First-principles data

Task: estimate the PW91 result for a neutral vacancy on the bismuth sublattice (site 2 of 4) in Bi₄P₂Te₅Se [P3m1] (36-atom cell, from the pure elements).
Answer: defect formation energy 1.48 eV

Task: estimate the r2SCAN meta-GGA result for a neutral N vacancy (site 4 of 4) in Ti7NbN8 [C2/m] (32-atom cell, from the pure elements) (remark: doubtful: it includes the strain energy of another functional's geometry).
Answer: defect formation energy 2.46 eV

Q: What does PBE+D3(BJ) give for a neutral aluminum-on-indium antisite defect in Al₂GaInN₄ [Pm] (32-atom cell, from the pure elements) (remark: doubtful: it includes the strain energy of another functional's geometry)?
A: The defect formation energy is -3.45 eV.

Q: What does WC give for a neutral vacancy on the oxygen sublattice in layered TiLiO₂ (28-atom cell, from the pure elements) (remark: doubtful: it includes the strain energy of another functional's geometry)?
A: The defect formation energy is 6.09 eV.

Q: What does DFT (PBE) give for a neutral vacancy on the phosphorus sublattice (next to 2 Al and 2 Ga) in AlGaInP₃ [Imm2] (30-atom cell, from the pure elements)?
A: The defect formation energy is 3.81 eV.

Task: estimate the DFT (PBEsol) result for a neutral vacancy on the gallium sublattice (site 2 of 3) in Ga₃InN₄ [P3m1] (32-atom cell, from the pure elements).
Answer: defect formation energy 7.42 eV

Q: What does DFT-LDA give for a neutral oxygen self-interstitial in Be₂KBO₃F₂ [R32] (36-atom cell, from the pure elements) (remark: doubtful: it includes the strain energy of another functional's geometry)?
A: The defect formation energy is 1.71 eV.

Q: What does PET-OMat-S (machine-learned potential) give for a neutral vacancy on the selenium sublattice (next to 3 Cu and 1 Zn) in ZnCuSe₂ [R3m] (28-atom cell, from the pure elements)?
A: The defect formation energy is 1.05 eV.

Task: estimate the r2SCAN meta-GGA result for a neutral Zn interstitial in Zn2SSe [P-4m2] (32-atom cell, from the pure elements).
Answer: defect formation energy 3.62 eV

Task: estimate the revPBE result for a neutral tantalum-on-niobium antisite defect (site 1 of 3) in Nb₃TaN₄ [Pmm2] (32-atom cell, from the pure elements) (remark: doubtful: it includes the strain energy of another functional's geometry).
Answer: defect formation energy 0.02 eV

Task: estimate the DFT (PBE) result for a neutral vacancy on the gallium sublattice (next to 1 As and 3 P) in Ga₆P₃As₂Sb [P3m1] (36-atom cell, from the pure elements).
Answer: defect formation energy 3.22 eV

Task: estimate the SevenNet-l3i5 (machine-learned potential) result for a neutral vacancy on the silver sublattice (site 1 of 2) in SnInAg₆ [P4/mmm] (32-atom cell, from the pure elements).
Answer: defect formation energy 0.35 eV

Task: estimate the PET-OMat-S (machine-learned potential) result for a neutral vacancy on the zirconium sublattice in Ti₃ZrSi₄ [Cmc2₁] (32-atom cell, from the pure elements).
Answer: defect formation energy 3.25 eV

Task: estimate the PET-MAD-S 1.6 (machine-learned potential) result for a neutral tungsten-on-molybdenum antisite defect in WMoN₂ [P6̄m2] (32-atom cell, from the pure elements).
Answer: defect formation energy 0.54 eV

Q: What does SevenNet-l3i5 (machine-learned potential) give for a neutral vacancy on the oxygen sublattice in Hf₅N₅O₂ [C2/m] (36-atom cell, from the pure elements)?
A: The defect formation energy is 6.31 eV.

Task: estimate the WC result for a neutral vacancy on the magnesium sublattice (site 1 of 2) in ZnMg₃O₄ [Cmmm] (32-atom cell, from the pure elements) (remark: doubtful: it includes the strain energy of another functional's geometry).
Answer: defect formation energy 8.51 eV

Task: estimate the PET-OMat-S (machine-learned potential) result for a neutral selenium-on-platinum antisite defect in PtZrS₂Se₂ [P3m1] (24-atom cell, from the pure elements) (remark: doubtful: it includes the strain energy of another functional's geometry).
Answer: defect formation energy 2.03 eV

Q: What does WC give for a neutral vacancy on the hafnium sublattice in C49 hafnium disilicide [Cmcm] (30-atom cell, Hf-rich) (remark: doubtful: it includes the strain energy of another functional's geometry)?
A: The defect formation energy is 3.12 eV.

Q: What does SCAN give for a neutral boron-on-aluminum antisite defect in AlBSb₂ [R3m] (28-atom cell, from the pure elements) (remark: doubtful: it includes the strain energy of another functional's geometry)?
A: The defect formation energy is 1.04 eV.

Q: What does r2SCAN meta-GGA give for a neutral vacancy on the cesium sublattice in Os₂CsO₆ [I4₁/amd] (36-atom cell, from the pure elements)?
A: The defect formation energy is 4.12 eV.

Q: What does revPBE give for a neutral Zn vacancy (7-fold site) in NaScZn4As4 [P-1] (30-atom cell, from the pure elements) (remark: doubtful: it includes the strain energy of another functional's geometry)?
A: The defect formation energy is 0.96 eV.

Q: What does DFT (PBEsol) give for a neutral vacancy on the cobalt sublattice (site 1 of 2) in Co₄ZrCaSi₄ [C2/m] (30-atom cell, from the pure elements)?
A: The defect formation energy is 1.93 eV.

Task: estimate the revPBE result for a neutral vacancy on the zinc sublattice (site 6 of 7) in Zn₇MgO₈ [P3m1] (48-atom cell, from the pure elements) (remark: doubtful: it includes the strain energy of another functional's geometry).
Answer: defect formation energy 5.71 eV

Task: estimate the DFT (PBE) result for neutral hydrogen at an interstitial site in Ta₃Hf₂C₅ [C2/m] (30-atom cell, from the pure elements).
Answer: defect formation energy 1.21 eV

Q: What does DFT-LDA give for a neutral vacancy on the chlorine sublattice in Zn₂NCl [P3m1] (under +2% of biaxial strain in the (0001) plane (on the ordered crystal's own axes), 36-atom cell, from the pure elements) (remark: doubtful: it includes the strain energy of another functional's geometry)?
A: The defect formation energy is 3.27 eV.

Q: What does SevenNet-0 (machine-learned potential) give for a neutral vacancy on the nitrogen sublattice (site 6 of 6) in Al₃GaIn₂N₆ [P3m1] (36-atom cell, from the pure elements)?
A: The defect formation energy is 1.02 eV.

Task: estimate the MACE-MPA-0 (machine-learned potential) result for a neutral vacancy on the tellurium sublattice (site 1 of 3) in MoVSTe₃ [P3m1] (24-atom cell, from the pure elements) (remark: doubtful: it includes the strain energy of another functional's geometry).
Answer: defect formation energy 0.91 eV

Q: What does MACE-MPA-0+D3(BJ) (machine-learned potential) give for neutral hydrogen at an interstitial site in post-stishovite silicon(IV) oxide (under +0.8% of biaxial strain in the (100) plane, 24-atom cell, O-rich)?
A: The defect formation energy is 1.64 eV.

Q: What does PBE+D3(BJ) give for neutral hydrogen at an interstitial site in In₄P₃Sb [I4̄2m] (32-atom cell, from the pure elements) (remark: doubtful: it includes the strain energy of another functional's geometry)?
A: The defect formation energy is 1.51 eV.

Task: estimate the DFT (PBEsol) result for a neutral oxygen self-interstitial in Zn₂MgO₃ [P3m1] (36-atom cell, from the pure elements).
Answer: defect formation energy 1.29 eV

Q: What does r2SCAN meta-GGA give for a neutral boron self-interstitial in Al₂Ga₃BAsSb₅ [P1] (24-atom cell, from the pure elements) (remark: doubtful)?
A: The defect formation energy is 2.13 eV.

Q: What does PET-OMat-S (machine-learned potential) give for a neutral Li vacancy in LiAg2Al [Fm-3m] (32-atom cell, from the pure elements)?
A: The defect formation energy is 1.30 eV.